Computed values

At the DFT (r2SCAN) level, Ti5Mn4Ga in P4/mmm shows a relative change in magnetic moment per unit volumetric strain, (dM/M)/(dV/V) of 5.20 and an inverse volume compressibility of 107 GPa.

According to DFT (r2SCAN), Ta5FeRu4 in P4/mmm has a relative change in magnetic moment per unit volumetric strain, (dM/M)/(dV/V) of 1.05 and an inverse volume compressibility of 250 GPa.

According to DFT (r2SCAN), Ta5Mn6Al in Immm has a relative change in magnetic moment per unit volumetric strain, (dM/M)/(dV/V) of 4.31 and an inverse volume compressibility of 230 GPa.

According to DFT (r2SCAN), NiPt2Cu2 in C2/m has a relative change in magnetic moment per unit volumetric strain, (dM/M)/(dV/V) of 1.01 and an inverse volume compressibility of 206 GPa.

At the r2SCAN+rVV10 level, LiSc3I8 in R-3m shows a relative change in magnetic moment per unit volumetric strain, (dM/M)/(dV/V) of 0.08 and an inverse volume compressibility of 16.9 GPa.

At the DFT (r2SCAN) level, V6CrRu5 in Immm shows a relative change in magnetic moment per unit volumetric strain, (dM/M)/(dV/V) of 5.61 and an inverse volume compressibility of 227 GPa.

According to DFT (r2SCAN), FeSiB in C2/m has a relative change in magnetic moment per unit volumetric strain, (dM/M)/(dV/V) of 2.80 and an inverse volume compressibility of 211 GPa.

According to DFT (r2SCAN), V5Fe2 in C2/m has a relative change in magnetic moment per unit volumetric strain, (dM/M)/(dV/V) of 4.42 and an inverse volume compressibility of 132 GPa.